Mn3GeN (I4/mcm, No. 140) / r2SCAN / free-carrier plasma frequency 3.29 eV / RMS Fermi velocity 3.72 ×10⁵ m/s / figure of merit ρ0λ 18.1 ×10⁻¹⁶ Ω m² / smallest principal plasma frequency 2.98 eV / largest intraband plasma frequency 3.84 eV / ρ0λ along the best axis 13.7 ×10⁻¹⁶ Ω m²
YScPd6 (P4/mmm, No. 123) / r2SCAN / free-carrier plasma frequency 4.47 eV / RMS Fermi velocity 5.08 ×10⁵ m/s / figure of merit ρ0λ 14.9 ×10⁻¹⁶ Ω m² / smallest principal plasma frequency 4.40 eV / largest intraband plasma frequency 4.61 eV / ρ0λ along the best axis 14.2 ×10⁻¹⁶ Ω m²
FeRh2Ir2 (Immm, No. 71) / r2SCAN / free-carrier plasma frequency 4.61 eV / RMS Fermi velocity 3.40 ×10⁵ m/s / figure of merit ρ0λ 8.70 ×10⁻¹⁶ Ω m² / smallest principal plasma frequency 3.51 eV / largest intraband plasma frequency 5.52 eV / ρ0λ along the best axis 6.69 ×10⁻¹⁶ Ω m²
Fe3Ge (Pm-3m, No. 221) / r2SCAN / free-carrier plasma frequency 5.43 eV / RMS Fermi velocity 6.46 ×10⁵ m/s / figure of merit ρ0λ 11.7 ×10⁻¹⁶ Ω m² / spin polarization P of the electric current 85 %
Nb3VW4 (P4/mmm, No. 123) / r2SCAN / free-carrier plasma frequency 7.48 eV / RMS Fermi velocity 7.28 ×10⁵ m/s / figure of merit ρ0λ 7.12 ×10⁻¹⁶ Ω m² / smallest principal plasma frequency 6.67 eV / largest intraband plasma frequency 7.86 eV / ρ0λ along the best axis 6.39 ×10⁻¹⁶ Ω m²
Zr2V4Ge3C3 (C2/c) / r2SCAN / free-carrier plasma frequency 2.76 eV / RMS Fermi velocity 2.51 ×10⁵ m/s / figure of merit ρ0λ 17.9 ×10⁻¹⁶ Ω m² / smallest principal plasma frequency 1.73 eV / largest intraband plasma frequency 3.28 eV / ρ0λ along the best axis 13.3 ×10⁻¹⁶ Ω m²
K3CaCr2Cl9 (P-3m1, No. 164) / r²SCAN+U+rVV10 / free-carrier plasma frequency 0.32 eV / RMS Fermi velocity 1.73 ×10⁵ m/s / figure of merit ρ0λ 861 ×10⁻¹⁶ Ω m² / smallest principal plasma frequency 0.10 eV / largest intraband plasma frequency 0.38 eV / ρ0λ along the best axis 599 ×10⁻¹⁶ Ω m²
Ca3CuGe2 (Pnma) / r2SCAN / free-carrier plasma frequency 2.09 eV / RMS Fermi velocity 2.54 ×10⁵ m/s / figure of merit ρ0λ 33.6 ×10⁻¹⁶ Ω m² / smallest principal plasma frequency 1.16 eV / largest intraband plasma frequency 3.19 eV / ρ0λ along the best axis 16.6 ×10⁻¹⁶ Ω m²
SrLaNi4 (F-43m) / r2SCAN / free-carrier plasma frequency 3.07 eV / RMS Fermi velocity 2.48 ×10⁵ m/s / figure of merit ρ0λ 14.4 ×10⁻¹⁶ Ω m²
Ca2RhIrSi2 (Ibam, No. 72) / r2SCAN / free-carrier plasma frequency 3.13 eV / RMS Fermi velocity 4.22 ×10⁵ m/s / figure of merit ρ0λ 22.7 ×10⁻¹⁶ Ω m² / smallest principal plasma frequency 3.00 eV / largest intraband plasma frequency 3.26 eV / ρ0λ along the best axis 22.0 ×10⁻¹⁶ Ω m²
MgAl5 (Amm2) / r2SCAN / free-carrier plasma frequency 9.83 eV / RMS Fermi velocity 12.9 ×10⁵ m/s / figure of merit ρ0λ 6.95 ×10⁻¹⁶ Ω m² / smallest principal plasma frequency 9.36 eV / largest intraband plasma frequency 10.43 eV / ρ0λ along the best axis 6.29 ×10⁻¹⁶ Ω m²
Eu3Ga8 (Immm, No. 71) / r2SCAN / free-carrier plasma frequency 3.22 eV / RMS Fermi velocity 3.95 ×10⁵ m/s / figure of merit ρ0λ 22.3 ×10⁻¹⁶ Ω m² / smallest principal plasma frequency 1.75 eV / largest intraband plasma frequency 3.87 eV / ρ0λ along the best axis 17.0 ×10⁻¹⁶ Ω m²